DFT results

| compound | space group | case | theory | result |
|---|---|---|---|---|
| ZnAl2SiAs4 | Pmn21, #31 | - | HSE06 | magnetic moment 0.00 μB per atom |
| Sr2YW2N6 | I4/mmm | - | r2SCAN | formation energy -1.22 eV per atom |
| LiAlSn2F12 | R-3, #148 | - | r2SCAN | hole self-trapping energy 1.58 eV; depth of the self-trapped hole's level 3.69 eV; hole hopping barrier 0.02 eV |
| Zr36Ni11N12I(011) slab | Pmm2, #25 | no spin | r2SCAN | surface energy 1.87 J/m² |
| KSc8Se6S6 | P-3m1, #164 | - | r2SCAN | volume 26.4 Å³ per atom |
| Hg(UO2)2(SeO4)3 | P-1, #2 | - | r2SCAN+rVV10 | magnetic moment 0.00 μB per atom |
| InGa3As4 | I-42m | - | HSE06+D3 | volume 23.3 Å³ per atom |
| Cs2CaSiO4(110) slab | Pca21, #29 | - | r2SCAN | surface energy 1.10 J/m² |